Formula	Symmetry	Case	Functional	Remark	Result
In2SeS	R3m	sheet, 1 layer	PBE+D3(BJ)	doubtful	electron affinity 4.56 eV
SnSi2 (tin silicide)	Cm	neutral vacancy on the Si sublattice (V_Si) (next to 2 Si and 2 Sn), 30-atom simulation cell, Sn-rich chemical potentials	r²SCAN	doubtful: it includes the strain energy of another functional's geometry	ΔEf 3.06 eV